* Cd2SeS (P3m1): r²SCAN+rVV10 electrons per atom (filled shells, Cd 4d) 10, band centre from the valence band top (filled shells, Cd 4d) -7.82 eV, electrons per atom (filled shells, Se 4p) 5.2, band centre from the valence band top (filled shells, Se 4p) -1.93 eV, electrons per atom (filled shells, S 3p) 5.2, band centre from the valence band top (filled shells, S 3p) -2.31 eV
* Ca2IrZn (R3m): r²SCAN+rVV10 electrons per atom (filled shells, Ir 5d) 8.8, band centre from the Fermi level (filled shells, Ir 5d) -2.14 eV, electrons per atom (filled shells, Zn 3d) 10, band centre from the Fermi level (filled shells, Zn 3d) -7.29 eV
* sarcopside Fe3(PO4)2: r²SCAN+U electrons per atom (filled shells, Fe 3d) 6.2, band centre from the valence band top (filled shells, Fe 3d) -3.28 eV, electrons per atom (filled shells, P 3p) 1.0, band centre from the valence band top (filled shells, P 3p) -6.90 eV, electrons per atom (filled shells, O 2p) 5.1, band centre from the valence band top (filled shells, O 2p) -4.71 eV
* WFe2 (P63/mmc): r2SCAN electrons per atom (filled shells, W 5d) 5.1, band centre from the Fermi level (filled shells, W 5d) -2.66 eV, electrons per atom (filled shells, Fe 3d) 6.7, band centre from the Fermi level (filled shells, Fe 3d) -2.85 eV